{"compound": "α-PbO2", "space_group": "Pbcn", "method": "DFT (r2SCAN)", "phonon band centre [cm-1]": 301, "TD derived from the average phonon frequency [K]": 577, "largest phonon band gap [cm-1]": 24, "zero-point energy (ZPE) [meV/atom]": 55.9, "cV(298 K) [J/g·K]": 0.255}
{"compound": "Al9Ir2", "space_group": "P21/c", "method": "DFT (r2SCAN)", "mean phonon frequency ⟨ω⟩ for Ir atoms [cm-1]": 139, "mean phonon frequency ⟨ω⟩ for Al atoms [cm-1]": 253}
{"compound": "TiMnMgS4", "space_group": "Imma", "method": "DFT (r2SCAN)", "mean phonon frequency ⟨ω⟩ for Mg atoms [cm-1]": 250, "mean phonon frequency ⟨ω⟩ for Mn atoms [cm-1]": 149, "mean phonon frequency ⟨ω⟩ for Ti atoms [cm-1]": 172, "mean phonon frequency ⟨ω⟩ for S atoms [cm-1]": 230}
{"compound": "BaRhRuO6", "space_group": "P312", "method": "DFT (r2SCAN)", "mean phonon frequency ⟨ω⟩ for Ba atoms [cm-1]": 85, "mean phonon frequency ⟨ω⟩ for Rh atoms [cm-1]": 256, "mean phonon frequency ⟨ω⟩ for Ru atoms [cm-1]": 256, "mean phonon frequency ⟨ω⟩ for O atoms [cm-1]": 425}
{"compound": "La3VO8H3", "space_group": "P21/m", "method": "r2SCAN+U", "mean phonon frequency ⟨ω⟩ for La atoms [cm-1]": 138, "mean phonon frequency ⟨ω⟩ for V atoms [cm-1]": 367, "mean phonon frequency ⟨ω⟩ for O atoms [cm-1]": 376, "mean phonon frequency ⟨ω⟩ for H atoms [cm-1]": 1577}
{"compound": "FePO4·2H2O", "space_group": "P21/c", "method": "r2SCAN+U", "mean phonon frequency ⟨ω⟩ for Fe atoms [cm-1]": 251, "mean phonon frequency ⟨ω⟩ for H atoms [cm-1]": 1666, "mean phonon frequency ⟨ω⟩ for P atoms [cm-1]": 635, "mean phonon frequency ⟨ω⟩ for O atoms [cm-1]": 483}
{"compound": "ULi7O6", "space_group": "R3", "method": "r2SCAN+U", "mean phonon frequency ⟨ω⟩ for Li atoms [cm-1]": 423, "mean phonon frequency ⟨ω⟩ for U atoms [cm-1]": 149, "mean phonon frequency ⟨ω⟩ for O atoms [cm-1]": 381}
{"compound": "Ni2MgO3", "space_group": "P-3m1", "method": "r2SCAN+U", "mean phonon frequency ⟨ω⟩ for Mg atoms [cm-1]": 347, "mean phonon frequency ⟨ω⟩ for Ni atoms [cm-1]": 231, "mean phonon frequency ⟨ω⟩ for O atoms [cm-1]": 432}
{"compound": "BaSi2", "space_group": "P4332", "experimental value": "BaSi2 (Pnma): Debye temperature 260 K", "method": "DFT (r2SCAN)", "phonon band centre [cm-1]": 192, "TD derived from the average phonon frequency [K]": 369, "largest phonon band gap [cm-1]": 23, "zero-point energy (ZPE) [meV/atom]": 35.7, "cV(298 K) [J/g·K]": 0.355}
{"compound": "Al2InAs3", "space_group": "Cc", "method": "r2SCAN+rVV10", "mean phonon frequency ⟨ω⟩ for In atoms [cm-1]": 125, "mean phonon frequency ⟨ω⟩ for Al atoms [cm-1]": 301, "mean phonon frequency ⟨ω⟩ for As atoms [cm-1]": 176}
{"compound": "In5CuSe4S4", "space_group": "P-42m", "method": "r2SCAN+rVV10", "mean phonon frequency ⟨ω⟩ for Cu atoms [cm-1]": 103, "mean phonon frequency ⟨ω⟩ for In atoms [cm-1]": 123, "mean phonon frequency ⟨ω⟩ for Se atoms [cm-1]": 146, "mean phonon frequency ⟨ω⟩ for S atoms [cm-1]": 245}
{"compound": "Ir2BaB2", "space_group": "I4/mmm", "method": "DFT (r2SCAN)", "mean phonon frequency ⟨ω⟩ for Ba atoms [cm-1]": 88, "mean phonon frequency ⟨ω⟩ for Ir atoms [cm-1]": 147, "mean phonon frequency ⟨ω⟩ for B atoms [cm-1]": 517}